1. F-transfer step from adsorbed SiF4 to the Mo(321) surface, SiF4* → SiF3* + F*: harmonic transition-state theory on RPBE//rev-vdW-DF2 (remark: the saddle is mainly another motion than the bond's breaking) 300 °C reverse rate constant per site at unit coverages, log10(k/s⁻¹) -1.6, log10 of the reactive sticking probability at 300 °C -6.5
2. the reaction MoO(NH2)Cl4* → MoO(NH)Cl4* + H* on Mo/N-terminated β-Mo2N(001): harmonic transition-state theory on r2SCAN+rVV10//rev-vdW-DF2 (remark: the same calculation in rev-vdW-DF2 missed its lab check on barriers) 300 °C reverse rate constant per site at unit coverages, log10(k/s⁻¹) 3.4
3. the reaction CNH* → CN* + H* on Si-terminated hexagonal MoSi2(10-11): harmonic transition-state theory on rev-vdW-DF2 (remark: this method missed its lab check on barriers; the surface itself rearranges) 300 °C reverse rate constant per site at unit coverages, log10(k/s⁻¹) 2.5
4. breakup of the adsorbed acetylacetonate complex Al(CH3CH(CH2)CH3)(acac) into the adsorbates Al(acac) and CH3CH(CH2)CH3 on aluminum/cobalt-terminated CoAl(110), acac: acetylacetonate: harmonic transition-state theory on optB88-vdW//rev-vdW-DF2 (remark: the same calculation in rev-vdW-DF2 missed its lab check on barriers; an earlier saddle may be higher) 300 °C reverse rate constant per site at unit coverages, log10(k/s⁻¹) 8.7
5. elementary step SiHI2* → SiHI* + I* over the silicon-terminated (021) facet of C49-phase TiSi2 (axis convention a < c < b): harmonic transition-state theory on rev-vdW-DF2 (remark: this method missed its lab check on barriers; the saddle has no imaginary mode on a rigid slab; the surface itself rearranges) 300 °C reverse rate constant per site at unit coverages, log10(k/s⁻¹) 7.2
6. reaction Al(CH3CH(CH2)CH3)3Cl* + Ti(N(CH3)2)2Cl* → Ti(CH3CH(CH2)CH3)(N(CH3)2)2Cl* + Al(CH3CH(CH2)CH3)2Cl* on Al-terminated γ-TiAl(110): harmonic transition-state theory on RPBE//rev-vdW-DF2 (remark: may include the slab's own magnetism) 300 °C reverse rate constant per site at unit coverages, log10(k/s⁻¹) 0.9
7. NbF* + H* → Nb* + HF* on an Si-terminated NbSi2(10-12) slab: harmonic transition-state theory on optB88-vdW//rev-vdW-DF2 (remark: the same calculation in rev-vdW-DF2 missed its lab check on barriers; the surface itself rearranges; only an estimate, as no saddle converged) 300 °C reverse rate constant per site at unit coverages, log10(k/s⁻¹) 13.1
8. reaction TaH3(cyclo[CCHCHCHCH])(Cp)* → TaH3(Cp)* + cyclo[CCHCHCHCH]* on Si-terminated TaSi2(10-12): harmonic transition-state theory on RPBE//rev-vdW-DF2 (remark: the surface itself rearranges; the barrier may be too low, as DFT didn't follow the whole path) 300 °C reverse rate constant per site at unit coverages, log10(k/s⁻¹) 0.7
9. SiIN(C(CH3)(NCH3))(CH3)* → SiN(C(CH3)(NCH3))(CH3)* + I* on the Ni-terminated δ-Ni2Si(100) surface (b < a < c): harmonic transition-state theory on r2SCAN+rVV10//rev-vdW-DF2 (remark: the same calculation in rev-vdW-DF2 missed its lab check on barriers; the surface itself rearranges) 300 °C reverse rate constant per site at unit coverages, log10(k/s⁻¹) 6.9
10. RuCl2(CO)2* → RuCl2(CO)* + CO* on Ru(0001) precovered with 5.9 Cl atoms/nm², supercell area of 1.02 nm²: harmonic transition-state theory on optB88-vdW//rev-vdW-DF2 (remark: the same calculation in rev-vdW-DF2 missed its lab check on clean surfaces' barriers; an adsorbed state may be short-lived; the barrier may be too high, as the path starts above the reactants' lowest state; the saddle has no imaginary mode on a rigid slab; the barrier may be too low, as DFT didn't follow the whole path; an earlier saddle may be higher) 300 °C reverse rate constant per site at unit coverages, log10(k/s⁻¹) -2.2
11. dissociation of Al(CH3)2Cl* into Al(CH3)2* and Cl* on the Al-terminated θ-CuAl2(001) surface precovered with 21.9 Cu atoms/nm², supercell area of 1.46 nm²: harmonic transition-state theory on rev-vdW-DF2 (remark: this method missed its lab check on clean surfaces' barriers; the surface itself rearranges; the layer rearranges into a lower form than its reference; an adsorbed state may be short-lived; the layer has a lower arrangement that the search missed; the barrier may be too high, as the path starts above the reactants' lowest state; counts from the reactant's rearranged layer; the top may be too high, as its layer is in a higher form than the reactant's; the layer is metastable) 300 °C reverse rate constant per site at unit coverages, log10(k/s⁻¹) 4.6
12. cleavage of hydrogen from surface-bound HCN, with CN and H both staying adsorbed, on tetragonal WSi2(112) terminated by silicon: harmonic transition-state theory on r2SCAN+rVV10//rev-vdW-DF2 (remark: the same calculation in rev-vdW-DF2 missed its lab check on barriers) 300 °C reverse rate constant per site at unit coverages, log10(k/s⁻¹) 0.3, log10 of the reactive sticking probability at 300 °C -0.1
13. reaction Ti(CH3CH(CH3)O)4* → Ti(CH3CH(CH3)O)3(CH3C(CH3)O)* + H* on Al-terminated Al3Ti(110): harmonic transition-state theory on r2SCAN+rVV10//rev-vdW-DF2 (remark: the same calculation in rev-vdW-DF2 missed its lab check on barriers; a lower minimum than the products' lies just after the saddle) 300 °C reverse rate constant per site at unit coverages, log10(k/s⁻¹) 3.3
14. CCH2CH2CCCH2CHC* → CCH2CH2C* + CCH2CHC* on Ir(211) precovered with 3.7 O atoms/nm², supercell area of 1.09 nm²: harmonic transition-state theory on rev-vdW-DF2 (remark: this method missed its lab check on clean surfaces' barriers) 300 °C reverse rate constant per site at unit coverages, log10(k/s⁻¹) 0.8
15. the reaction CH2CHC(O)CHCHCHC* + O* → CH2CHC(O)CHCCHC* + OH* on Ni(111): harmonic transition-state theory on rev-vdW-DF2 (remark: this method missed its lab check on barriers) 300 °C reverse rate constant per site at unit coverages, log10(k/s⁻¹) 4.3
16. reaction Rh(acac)3* → Rh(CH3C(O)CC(CH3)O)(acac)2* + H* on Al/Rh-terminated RhAl(110), acac: acetylacetonate: harmonic transition-state theory on optB88-vdW//rev-vdW-DF2 (remark: the same calculation in rev-vdW-DF2 missed its lab check on barriers; the surface itself rearranges; close to its periodic image, so may depend on the cell's size) 300 °C reverse rate constant per site at unit coverages, log10(k/s⁻¹) -14.6
17. conversion of adsorbed H2O and adsorbed fluorine into adsorbed HF and adsorbed OH on Rh(111): harmonic transition-state theory on RPBE//rev-vdW-DF2 300 °C reverse rate constant per site at unit coverages, log10(k/s⁻¹) 12.0
18. the reaction NH3* + Cl* → NH2* + HCl* on Al-terminated Al3Ta(110): harmonic transition-state theory on optB88-vdW//rev-vdW-DF2 (remark: the same calculation in rev-vdW-DF2 missed its lab check on barriers) 300 °C reverse rate constant per site at unit coverages, log10(k/s⁻¹) 9.0